Computed values

| compound | method | common logarithm of the high-pressure limiting rate coefficient in cm³ molecule⁻¹ s⁻¹ at 100 °C | common logarithm of the high-pressure limiting rate coefficient in cm³ molecule⁻¹ s⁻¹ at 200 °C | common logarithm of the high-pressure limiting rate coefficient in cm³ molecule⁻¹ s⁻¹ at 300 °C | common logarithm of the high-pressure limiting rate coefficient in cm³ molecule⁻¹ s⁻¹ at 400 °C |
|---|---|---|---|---|---|
| homogeneous gas reaction AlCl₃ + CH₃ → AlCl₂ + CH₃Cl (abstraction route) | transition-state theory with Eckart tunneling on PW6B95-D3(BJ)//ωB97X-D3(BJ) | -27.7 | -24.5 | -22.4 | -20.9 |